BCaF5 (I-4m2) was studied in HSE06, where its calculated lowest direct bandgap equals 9.10 eV and its theoretical density equals 2.33 g/cm^3.
Li2O4SiZn (I-4) was studied in r2SCAN+U, where its net spin moment equals 0.00 μ_B/atom.